Relaxed structures from a DFT study of one impact of a neutral 75 eV Ar atom on Si(100)-(2×1), with one F on each dimer atom; incident along the normal, aimed at a point 0.1 Å from the highest atom, on a line that passes 0.11 Å from F 1.5 Å above the top and 0.60 Å from Si at the top

They can include metastable forms, forms that only their symmetry keeps from distorting, and reference structures, such as a clean host or a free molecule. Many lattices were held, and may come from another functional. Learned potentials proposed many of the starting structures, and made any amorphous part.

A slab after an impact (16 F, 32 H and 144 Si atoms, net moment 2 μB), relaxed in r2SCAN with the first 64 atoms held:
192
Lattice="10.8715 10.8715 0 -10.8715 10.8715 0 0 0 27.2" pbc="T T F"
H 0.805 0.805 2.004
H 1.912 1.912 2.004
H -1.914 3.522 2
H 3.523 3.523 2.004
H -0.804 4.632 2
H 4.63 4.63 2.004
H -4.63 6.241 2.004
H 0.804 6.24 2
H 6.241 6.241 2.004
H -3.523 7.348 2.004
H 1.914 7.35 2
H 7.348 7.348 2.004
H -7.35 8.957 2
H -1.912 8.959 2.004
H 3.522 8.957 2
H 8.959 8.959 2.004
H -6.24 10.068 2
H -0.806 10.066 2.004
H 4.632 10.068 2
H 10.066 10.066 2.004
H -4.632 11.675 2
H 0.805 11.677 2.004
H 6.24 11.675 2
H -3.522 12.786 2
H 1.912 12.784 2.004
H 7.35 12.786 2
H -1.914 14.393 2
H 3.523 14.395 2.004
H -0.804 15.503 2
H 4.63 15.502 2.004
H 0.804 17.111 2
H 1.914 18.221 2
Si 0 0 2.927
Si -2.718 2.718 2.927
Si 2.718 2.718 2.927
Si -5.436 5.436 2.927
Si 0 5.436 2.927
Si 5.436 5.436 2.927
Si -8.154 8.154 2.927
Si -2.718 8.154 2.927
Si 2.718 8.154 2.927
Si 8.154 8.154 2.927
Si -5.436 10.872 2.927
Si 0 10.872 2.927
Si 5.436 10.872 2.927
Si -2.718 13.589 2.927
Si 2.718 13.589 2.927
Si 0 16.307 2.927
Si -1.359 1.359 4.286
Si -4.077 4.077 4.286
Si 1.359 4.077 4.286
Si -6.795 6.795 4.286
Si -1.359 6.795 4.286
Si 4.077 6.795 4.286
Si -9.513 9.513 4.286
Si -4.077 9.513 4.286
Si 1.359 9.513 4.286
Si 6.795 9.513 4.286
Si -6.795 12.231 4.286
Si -1.359 12.231 4.286
Si 4.077 12.231 4.286
Si -4.077 14.948 4.286
Si 1.359 14.948 4.286
Si -1.359 17.666 4.286
Si -8.971 11.601 4.986
Si -0.016 2.767 5.642
F -3.663 4.976 5.609
Si 5.445 13.56 5.643
Si -2.718 16.281 5.606
Si 0.022 19.052 5.611
Si 2.715 5.462 5.677
Si -5.404 8.173 5.658
Si 0.015 8.184 5.686
Si 5.45 8.156 5.662
Si -2.715 10.896 5.685
Si 2.738 10.872 5.656
Si 8.152 10.87 5.674
Si -5.424 13.589 5.704
Si 0.008 13.601 5.659
Si 2.718 16.318 5.658
Si -2.275 5.973 6.218
Si -7.236 11.666 6.641
Si 4.124 4.126 7.04
Si 4.148 9.576 7.022
Si 1.422 12.29 7.013
Si -1.335 15.018 6.999
Si 4.145 15.006 7.001
Si -4.014 17.644 6.987
Si 1.355 17.728 6.993
Si -1.331 20.339 7.009
Si 1.4 6.859 7.065
Si -1.299 9.593 7.063
Si 6.81 12.233 7.051
Si -4.034 12.281 7.096
Si 1.249 1.483 7.167
Si -1.21 4.156 7.153
Si -6.626 9.481 7.164
Si -4.012 7.118 7.258
Si -0.267 16.654 8.318
Si -2.349 18.65 8.298
Si -2.667 2.758 8.379
Si -5.327 5.494 8.376
Si -8.132 8.177 8.379
Si 2.754 8.274 8.392
Si 0.081 10.956 8.411
Si -8.015 13.574 8.417
Si -2.668 13.707 8.423
Si 2.71 13.729 8.378
Si -5.366 16.345 8.41
Si 0.021 21.668 8.406
Si 0.117 5.511 8.514
Si 5.568 10.786 8.453
Si -5.298 10.878 8.531
Si -2.583 8.341 8.593
Si 1.218 15.205 9.628
Si -1.319 1.345 9.705
Si 1.466 4.085 9.746
Si -6.725 6.833 9.685
Si 4.109 6.87 9.678
Si 4.124 12.244 9.657
Si -1.285 12.339 9.729
Si -3.954 4.158 9.757
Si -9.429 9.525 9.81
Si 1.414 9.612 9.833
Si -1.297 6.846 9.899
Si -3.947 9.615 9.924
Si -6.685 12.248 9.882
Si -3.977 15.07 9.872
Si 7.424 8.836 10.145
Si 0.058 2.728 11.01
Si 2.809 5.482 11.02
Si 5.581 13.536 10.969
Si 2.773 16.319 11.009
Si -5.389 8.165 11.084
Si 8.364 10.753 11.119
Si -2.577 11.002 11.148
Si 0.034 13.762 11.053
Si 5.474 7.981 11.233
Si 0.088 8.223 11.235
Si -8.098 10.913 11.239
Si 2.779 11.031 11.175
Si -5.321 13.648 11.238
Si -2.69 5.483 11.281
Si 0.226 19.157 11.394
Si -2.009 18.469 11.542
Si -2.94 16.291 11.711
Si 4.137 14.813 12.214
Si 4.215 9.616 12.421
Si 6.974 12.216 12.35
Si 1.41 1.517 12.512
Si -1.203 4.073 12.475
Si 4.266 4.337 12.455
Si 1.502 6.792 12.486
Si -6.686 9.505 12.514
Si -1.286 9.619 12.537
Si 1.47 12.557 12.491
Si 1.57 17.626 12.545
Si -4.213 6.793 12.596
Si -3.92 12.265 12.596
Si -1.288 14.917 12.648
Si -1.152 20.485 12.696
Si 5.886 6.12 12.761
Si 3.305 7.806 13.562
Si -2.174 2.303 13.66
Si 2.44 3.358 13.666
Si 0.621 4.974 13.681
Si -3.165 8.666 13.673
Si -4.854 10.403 13.695
Si 5.522 11.04 13.74
Si -0.311 11.431 13.709
Si -7.616 7.779 13.805
Si -2.082 13.062 13.833
Si 0.478 15.958 13.789
Si -0.4 0.667 13.852
Si 2.107 14.251 14.219
Si -5.931 6.146 14.272
F 6.237 6.529 14.282
Si 4.428 14.684 14.485
F 6.394 10.185 14.794
F -2.709 2.72 15.123
F 2.839 2.874 15.148
F 0.162 5.318 15.183
F 3.234 7.896 15.161
F -2.788 8.276 15.184
F -8.23 8.36 15.176
F -5.215 10.698 15.235
F 0.166 10.984 15.173
F -0.01 16.579 15.194
F 0.014 0.529 15.396
F -2.44 13.342 15.373
F 1.544 13.492 15.538
F -5.277 6.648 15.666
